{"formula": "Hg3TeSe2", "sg": "Cc", "case": "hole carriers", "xc": "HSE06+SOC", "Seebeck coefficient at 900 K and a carrier concentration of 1e+18 cm⁻³ [μV/K]": -50, "Seebeck coefficient at 900 K and a carrier concentration of 1e+19 cm⁻³ [μV/K]": -3, "Seebeck coefficient at 900 K and a carrier concentration of 1e+20 cm⁻³ [μV/K]": 181, "Seebeck coefficient at 900 K and a carrier concentration of 1e+21 cm⁻³ [μV/K]": 79}